Formula  Space group  Method  Remark  Result
orthorhombic TaPtTe₅  Cmcm, No. 63  r2SCAN + SOC  The undoped crystal's own electrons and holes change the coefficient by 10 μV/K or more up to 10²¹ per cm³ at 300 K, up to 10²¹ at 600 K and up to 10²¹ at 900 K, and the second set's often at heavier doping and lower temperature too. Those values, of which some even have their sign reversed, hang on the overlap, and on giving electrons and holes the same relaxation time. r2SCAN can close a real gap  undoped Seebeck coefficient α at 300 K (scattering rate ∝ DOS) 5 μV K⁻¹; undoped Seebeck coefficient α at 600 K (scattering rate ∝ DOS) 2 μV K⁻¹; undoped Seebeck coefficient α at 900 K (scattering rate ∝ DOS) 0 μV K⁻¹
orthorhombic Cu₃PSe₂S₂  Pmn2₁, No. 31  r2SCAN + SOC  The undoped crystal's own electrons and holes change the coefficient by 10 μV/K or more up to 10¹⁹ per cm³ at 900 K, and the second set's often at heavier doping and lower temperature too. Those values hang on the gap, and on giving electrons and holes the same relaxation time. r2SCAN usually makes a gap too narrow. HSE06 gives these bands a gap of 1.56 eV  undoped Seebeck coefficient α at 600 K (scattering rate ∝ DOS) -562 μV K⁻¹; undoped Seebeck coefficient α at 900 K (scattering rate ∝ DOS) -313 μV K⁻¹
monoclinic BiCdSe₂I  C2/m, No. 12  HSE06 + SOC  -  undoped Seebeck coefficient α at 900 K (scattering rate ∝ DOS) -725 μV K⁻¹
monoclinic InSiS₃  C2/m, No. 12  r2SCAN + SOC  -  undoped Seebeck coefficient α at 900 K (scattering rate ∝ DOS) -964 μV K⁻¹
hexagonal YPt₂B  P6₂22, No. 180  r2SCAN + SOC  The undoped crystal's own electrons and holes change the coefficient by 10 μV/K or more up to 10²¹ per cm³ at 300 K, up to 10²¹ at 600 K and up to 10²¹ at 900 K, and the second set's often at heavier doping and lower temperature too. Those values, of which some even have their sign reversed, hang on the overlap, and on giving electrons and holes the same relaxation time. r2SCAN can close a real gap. HSE06 gives these bands no gap  undoped Seebeck coefficient α at 300 K (scattering rate ∝ DOS) -51 μV K⁻¹; undoped Seebeck coefficient α at 600 K (scattering rate ∝ DOS) -68 μV K⁻¹; undoped Seebeck coefficient α at 900 K (scattering rate ∝ DOS) -67 μV K⁻¹
tetragonal Cu₂MgSiSe₄  I-42m, No. 121  r2SCAN + SOC  -  undoped Seebeck coefficient α at 900 K (scattering rate ∝ DOS) -657 μV K⁻¹
tetragonal Ag₂ZnSiO₄  I-4, No. 82  r2SCAN + SOC  The undoped crystal's own electrons and holes change the coefficient by 10 μV/K or more up to 10¹⁸ per cm³ at 600 K and up to 10¹⁹ at 900 K, and the second set's often at heavier doping and lower temperature too. Those values, of which some even have their sign reversed, hang on the gap, and on giving electrons and holes the same relaxation time. r2SCAN usually makes a gap too narrow. HSE06 gives these bands a gap of 2.06 eV  undoped Seebeck coefficient α at 600 K (scattering rate ∝ DOS) -656 μV K⁻¹; undoped Seebeck coefficient α at 900 K (scattering rate ∝ DOS) -419 μV K⁻¹
orthorhombic Ba₂Sn  Pnma, No. 62  HSE06 + SOC  -  undoped Seebeck coefficient α at 300 K (scattering rate ∝ DOS) -332 μV K⁻¹; undoped Seebeck coefficient α at 600 K (scattering rate ∝ DOS) -203 μV K⁻¹; undoped Seebeck coefficient α at 900 K (scattering rate ∝ DOS) -172 μV K⁻¹
cotunnite-type ThS₂  -  r2SCAN + SOC  -  undoped Seebeck coefficient α at 900 K (scattering rate ∝ DOS) -296 μV K⁻¹
wurtzite-stannite Cu₂HgGeS₄  -  HSE06 + SOC  -  undoped Seebeck coefficient α at 900 K (scattering rate ∝ DOS) -651 μV K⁻¹
tetragonal YNiBC  P4/nmm, No. 129  r2SCAN + SOC  The undoped crystal's own electrons and holes change the coefficient by 10 μV/K or more up to 10²¹ per cm³ at 300 K, up to 10²¹ at 600 K and up to 10²¹ at 900 K, and the second set's often at heavier doping and lower temperature too. Those values, of which some even have their sign reversed, hang on the overlap, and on giving electrons and holes the same relaxation time. r2SCAN can close a real gap. HSE06 gives these bands no gap  undoped Seebeck coefficient α at 300 K (scattering rate ∝ DOS) 10 μV K⁻¹; undoped Seebeck coefficient α at 600 K (scattering rate ∝ DOS) 20 μV K⁻¹; undoped Seebeck coefficient α at 900 K (scattering rate ∝ DOS) 21 μV K⁻¹
tetragonal Ag₃InAl₂Se₆  I-4, No. 82  r2SCAN + SOC  The undoped crystal's own electrons and holes change the coefficient by 10 μV/K or more up to 10¹⁸ per cm³ at 900 K, and the second set's often at heavier doping and lower temperature too. Those values hang on the gap, and on giving electrons and holes the same relaxation time. r2SCAN usually makes a gap too narrow. HSE06 gives these bands a gap of 1.75 eV  undoped Seebeck coefficient α at 900 K (scattering rate ∝ DOS) -657 μV K⁻¹